{"compound": "orthorhombic (Pca2_1) Hf0.5Zr0.5O2(001) ferroelectric capacitor with N-terminated TiN(111) electrodes at zero bias", "system": "8 cation planes thick, ordered alloy, rock-salt TiN strained to fit the film, abrupt single-domain model, polarization counted from cubic fluorite, with 1 O added for each outermost cation at its top interface, polarized away from the top interface, at the interface that the polarization points toward", "method": "r²SCAN+rVV10", "remark": "not checked against measurements; an electrode reconstructed; the film reconstructed here", "interfacial Hf–Ti contact density (Hf in the film, Ti in the electrode) [per nm²]": 10.1, "shortest contact distance between film Hf and electrode Ti atoms [Å]": 3.29, "interatomic distance averaged over Hf(film)···Ti(electrode) contacts [Å]": 3.53}